DFT results

Crystal, Symmetry, Method, Result
orthorhombic Nb2CN, Pmmn, r2SCAN+SOC, atomic volume 11.0 Å^3/atom
β-CuCNS, P63mc, r²SCAN, formation energy per atom 0.10 eV per atom